First-principles data

compound, space group, theory, result
Cu₃KP₃O₈F₆, C2/c, r2SCAN, magnetic moment per atom 0.14 μB/atom
V₂Sr₂O₇, C2/m, r2SCAN, elastic modulus c11 142 GPa; elastic modulus c12 44.5 GPa; elastic modulus c13 54.7 GPa; elastic modulus c22 80.8 GPa; elastic modulus c23 53.4 GPa; elastic modulus c33 85.1 GPa
RbCrUO6(OH)·H2O, P21/c, r2SCAN, electron occupation of the 4p subshell per rubidium atom 6.0; DOS-weighted average of E − E_VBM over occupied Rb 4p states -7.92 eV; electron occupation of the 3d subshell per chromium atom 3.9; DOS-weighted average of E − E_VBM over occupied Cr 3d states -3.69 eV; electron occupation of the 6d subshell per uranium atom 1.7; DOS-weighted average of E − E_VBM over occupied U 6d states -3.06 eV
NaTlSrCl6, P-31c, r2SCAN+rVV10 shifted to the HSE06 gap, long-wavelength limit of the optical refractive index n_∞ 1.78; ion-clamped dielectric constant 3.18; index of refraction n for 589 nm light 1.83; long-wavelength birefringence 0.014; birefringence at 589 nm 0.011; ν_d 21